Computed values

With ωB97M-V//ωB97X-D3(BJ), we obtain for the gas-phase dissociative electron attachment e⁻ + Nb(NtBu)Cl3 → Nb(NtBu)Cl2 + Cl⁻ (remark: not checked against measurements) a minimum energy thermochemically required for the reaction at 0 K of 0.93 eV.

Calculations on the gas-phase dissociative ionization e⁻ + TeOCl2 → TeOCl + Cl⁺ + 2 e⁻ with PBE0-D3(BJ)//ωB97X-D3(BJ) (remark: not checked against measurements) yield a minimum energy thermochemically required for the reaction at 0 K of 15.59 eV.

With ωB97M-V//ωB97X-D3(BJ), we obtain for the gas-phase dissociative electron attachment e⁻ + ZrCpCl3 → ZrCpCl2⁻ + Cl (remark: not checked against measurements; a ground state's spin is unsure) a minimum energy thermochemically required for the reaction at 0 K of 3.78 eV.

With r2SCAN-D4//ωB97X-D3(BJ), we obtain for the gas-phase dissociative electron attachment e⁻ + Ti(NMe2)2(OH) → Ti(NMe2)2 + OH⁻ (remark: not checked against measurements) a minimum energy thermochemically required for the reaction at 0 K of 3.56 eV.

With ωB97M-V//ωB97X-D3(BJ), we obtain for the gas-phase dissociative electron attachment e⁻ + CoCl2(OMe2) → CoCl(OMe2) + Cl⁻ (remark: not checked against measurements) a minimum energy thermochemically required for the reaction at 0 K of 0.21 eV.

With r2SCAN-D4//ωB97X-D3(BJ), we obtain for the gas-phase dissociative ionization e⁻ + Mn(EtCp)2 → Mn(EtCp)⁺ + EtCp + 2 e⁻ (remark: not checked against measurements; a ground state's spin is unsure) a minimum energy thermochemically required for the reaction at 0 K of 9.61 eV.

Calculations on the gas-phase ion-pair formation e⁻ + Zn(NHMe)2 → Zn(NHMe)⁻ + NHMe⁺ (rearranged) + e⁻ with ωB97M-V//ωB97X-D3(BJ) (remark: not checked against measurements) yield a minimum energy thermochemically required for the reaction at 0 K of 7.94 eV.

Calculations on the gas-phase dissociative electron attachment e⁻ + MoEtCl3 → MoCl3⁻ + C2H5 with CCSD(T)//ωB97X-D3(BJ) (remark: not checked against measurements) yield a minimum energy thermochemically required for the reaction at 0 K of -0.28 eV.

Calculations on the reaction CO(OH)₂(g) + e⁻ → C(OH)₂⁺(g) + O(g) + 2e⁻ (parent molecule: carbonic acid) with PBE0-D3(BJ)//ωB97X-D3(BJ) yield a minimum energy thermochemically required for the reaction at 0 K of 15.59 eV.

With PBE0-D3(BJ)//ωB97X-D3(BJ), we obtain for the gas-phase ion-pair formation e⁻ + GeMeCl2 → GeCl2⁻ + CH3⁺ + e⁻ (remark: not checked against measurements) a minimum energy thermochemically required for the reaction at 0 K of 9.82 eV.

Calculations on the electron-induced dipolar dissociation of gaseous CF₃CH₂CH₃ into H⁻ and CF₃CH₂CH₂⁺ (parent molecule: 1,1,1-trifluoropropane) with r2SCAN-D4//ωB97X-D3(BJ) (remark: not checked against measurements) yield a minimum energy thermochemically required for the reaction at 0 K of 12.36 eV.

Calculations on H atom elimination from RhH(PF₃)₃ upon gas-phase electron capture to leave the Rh(PF₃)₃⁻ anion with ωB97M-V//ωB97X-D3(BJ) (remark: not checked against measurements) yield a minimum energy thermochemically required for the reaction at 0 K of 0.02 eV.